DFT results

The reaction Si-O + HCl → Si-Cl + H-O of one molecule with one Si-O bond in Si30B8O72 model of borosilicate glass with four B for every 15 Si (for cleavage of one 1.62 Å bond selected for a low transition-state energy, where the attacked Si has 4 O neighbors and the departing O has 2 Si neighbors, with an Si–O–Si angle of 127°) was studied in r²SCAN+rVV10 (remark: this method missed its lab check on reaction energies; the glass is a bond-switching model), where its free energy of reaction (each gas at 1 bar, 25 °C) equals 1.19 eV, its free energy of reaction (each gas at 1 bar, 400 °C) equals 1.76 eV and its free energy of reaction (each gas at 1 bar, 900 °C) equals 2.49 eV. The reaction Si-O + H2 → Si-H + H-O of one molecule with one Si-O bond in reduced-density amorphous SiO2 (one representative site, d(Si–O) = 1.62 Å, ∠Si–O–Si = 129°, attacked Si bound to 4 O, leaving O to 2 Si) was studied in r²SCAN+rVV10 (remark: this method missed its lab check on reaction energies; the glass is a bond-switching model), where its free energy of reaction (each gas at 1 bar, 25 °C) equals 2.16 eV, its free energy of reaction (each gas at 1 bar, 400 °C) equals 2.62 eV and its free energy of reaction (each gas at 1 bar, 900 °C) equals 3.22 eV. The reaction Zr-O + HCl → Zr-Cl + H-O of one molecule with one Zr-O bond in amorphous Zr2Al2O7 (at one 2.06 Å bond picked for a low transition state, with the attacked Zr bonded to 7 O, and the leaving O to 1 Al and 2 Zr at angles of 101° and 137° to the bond) was studied in r²SCAN+rVV10 (remark: this method missed its lab check on reaction energies; a learned potential made the glass; other bonds change too; the search is unsure in glasses with a metal; the molecule falls apart with no barrier; the attacked bond doesn't fully break), where its free energy of reaction (each gas at 1 bar, 25 °C) equals 0.47 eV, its free energy of reaction (each gas at 1 bar, 400 °C) equals 1.08 eV and its free energy of reaction (each gas at 1 bar, 900 °C) equals 1.88 eV. Within r²SCAN+rVV10, the reaction Ge-S + H2 → Ge-H + H-S of one molecule with one Ge-S bond in amorphous phase of GeS2 (one representative site, d(Ge–S) = 2.26 Å, ∠Ge–S–Ge = 82°, attacked Ge bound to 4 S, leaving S to 2 Ge) (remark: this method missed its lab check on reaction energies; a learned potential made the glass) is found to have a free energy of reaction (each gas at 1 bar, 25 °C) of 0.77 eV, a free energy of reaction (each gas at 1 bar, 400 °C) of 1.22 eV and a free energy of reaction (each gas at 1 bar, 900 °C) of 1.81 eV. Within r²SCAN+rVV10, the reaction Zn-O + H2S → Zn-SH + H-O of one molecule with one Zn-O bond in amorphous phase of InGaZnO4 (at one 1.97 Å bond picked for a low transition state and for a low product, with the attacked Zn bonded to 4 O, and the leaving O to 2 Zn and 2 In at angles of 84°, 113° and 166° to the bond) (remark: this method missed its lab check on reaction energies; a learned potential made the glass; other bonds change too; the search is unsure in glasses with a metal; the attacked bond doesn't fully break) is found to have a free energy of reaction (each gas at 1 bar, 25 °C) of 0.36 eV, a free energy of reaction (each gas at 1 bar, 400 °C) of 1.02 eV and a free energy of reaction (each gas at 1 bar, 900 °C) of 1.88 eV. The reaction Nb-O + CH3OH → Nb-OCH3 + H-O of one molecule with one Nb-O bond in amorphous phase of Nb2O5 (one representative site, d(Nb–O) = 1.83 Å, ∠Nb–O–Nb = 136°, attacked Nb bound to 5 O, leaving O to 2 Nb) was studied in r²SCAN+rVV10 (remark: this method missed its lab check on reaction energies; a learned potential made the glass; other bonds change too; the search is unsure in glasses with a metal; the attacked bond doesn't fully break; includes a lasting rearrangement of the glass; the search may have missed a lower form), where its free energy of reaction (each gas at 1 bar, 25 °C) equals 0.44 eV, its free energy of reaction (each gas at 1 bar, 400 °C) equals 1.17 eV and its free energy of reaction (each gas at 1 bar, 900 °C) equals 2.10 eV. The reaction Si-O + HBr → Si-Br + H-O of one molecule with one Si-O bond in B- and P-doped silica glass with B:P:Si = 3:2:14 (simulated as Si28B6P4O75) (for a single site chosen for its low-energy transition state, bond length 1.62 Å, the Si under attack bound to 4 O and the departing O to 1 B and 1 Si at 123° to that bond) was studied in r²SCAN+rVV10 (remark: this method missed its lab check on reaction energies; the glass is a bond-switching model; other bonds change too), where its free energy of reaction (each gas at 1 bar, 25 °C) equals 1.16 eV, its free energy of reaction (each gas at 1 bar, 400 °C) equals 1.75 eV and its free energy of reaction (each gas at 1 bar, 900 °C) equals 2.50 eV. The reaction Ta-N + HCl → Ta-Cl + H-N of one molecule with one Ta-N bond in amorphous phase of Ta3N5 (single reaction site picked for a low TS: breaking bond 1.97 Å, first shell of attacked Ta 5 N, first shell of leaving N 3 Ta, angles to the bond at leaving atom 100° and 135°) was studied in r²SCAN+rVV10 (remark: this method missed its lab check on reaction energies; a learned potential made the glass; other bonds change too; the search is unsure in glasses with a metal; the molecule falls apart with no barrier; the attacked bond doesn't fully break), where its free energy of reaction (each gas at 1 bar, 25 °C) equals 0.59 eV, its free energy of reaction (each gas at 1 bar, 400 °C) equals 1.21 eV and its free energy of reaction (each gas at 1 bar, 900 °C) equals 2.01 eV.